According to PBEsol (partly with r²SCAN force constants) + T-matrix and Boltzmann transport, Rh<sub>C</sub> in zinc-blende SiC (defect charge +1, concentration 1e20 cm⁻³, carrier-phonon scattering not included) (remark: the same calculation in r2SCAN missed its lab check on dopants that give free carriers; the defect's scattering is probably a little low; from a small supercell, whose images affect the defect strongly) has an avg. phonon-defect relaxation rate 1/τ<sub>def</sub> (f = 2 THz) of 4.2 ns⁻¹, an avg. phonon-defect relaxation rate 1/τ<sub>def</sub> (f = 3 THz) of 480 ns⁻¹, an avg. phonon-defect relaxation rate 1/τ<sub>def</sub> (f = 4 THz) of 22 ns⁻¹, an avg. phonon-defect relaxation rate 1/τ<sub>def</sub> (f = 6 THz) of 37 ns⁻¹, an avg. phonon-defect relaxation rate 1/τ<sub>def</sub> (f = 8 THz) of 110 ns⁻¹ and an avg. phonon-defect relaxation rate 1/τ<sub>def</sub> (f = 12 THz) of 110 ns⁻¹.
At the DD-PBE0 level, V_O in amorphous In-Ga-Zn-O (In:Ga:Zn = 2:1:2 at. ratio) (mean across samples, E<sub>F</sub> at CBM, reservoir ½O<sub>2</sub>) (remark: a learned potential made the glass; not checked against measurements) shows an E<sub>form</sub> (q = +2, most stable site) of 2.46 eV and an E<sub>form</sub> (q = 0, most stable site) of 2.33 eV.
At the DFT (r2SCAN) level, an O atom (bonded to 1 In, 1 Ga and 1 Zn at 1.83 to 2.15 Å) in a-InGaZnO<sub>4</sub> (cooling rate 3 K/ps) (pristine structure from quench run 7) (remark: such values missed their lab check; a learned potential made the glass) shows a ¹⁷O quadrupole coupling constant (C_Q) of 4.27 MHz and an electric-field-gradient (EFG) asymmetry η of 0.50.
According to DFT-PBEsol, perovskite SrTiO3 with 1 Ba for Sr in 4 formula units ((110) film clamped to the lattice of SrRuO3, space group Pm, pseudocubic axes a ≤ b, single domain at 0 K and fixed strain) (remark: the same calculation in r2SCAN+rVV10 missed its lab check; functionals give different space groups; for one orientation of the dopants; seems to include a switch that may be irreversible; the cell is polar, so this may be a frozen ferroelectric's response; omits the quantum motion that keeps real SrTiO3 non-polar) has an out-of-plane differential permittivity averaged over fields from −1 to +1 MV/cm of 342, a change in out-of-plane polarization from 0 to 1 MV/cm, for the stiffer sign of the field of 6.98 μC/cm² and an ESD (1 MV/cm, field normal to film, stiffer sense) of 3.17 J/cm³.